{"formula": "the fcc Ir(111) / 6 atomic planes of rock-salt TiN(001) / fcc Ir(111) junction", "case": "listed from the bottom up, matched at 16:11:16 surface cells, strained by up to 2.4%, each crystal's close-packed rows turned from the last one's by 4° then 4°, the two leads twinned", "xc": "RPBE", "remark": "the same calculation in r2SCAN missed its lab check; an idealized interface", "work of adhesion between the TiN and the upper Ir [J m-2]": 1.54}